Crystal, Symmetry, Case, Theory, Result
Sc4Ir7Ge6, Im-3m, (211) surface, r2SCAN, work function 4.25 eV
Nb₂Sn₂Ti₂GaScO₁₆, P2, -, r2SCAN, cell volume per atom 11.1 Å³ per atom